DFT results

SrCaPCl (P3m1) by r²SCAN (remark: without LO-TO splitting) → maximum zone-center phonon frequency (no LO-TO splitting) 256 1/cm
HfAl2 (P6/mmm) by GGA-PBEsol (remark: without LO-TO splitting) → maximum zone-center phonon frequency (no LO-TO splitting) 408 1/cm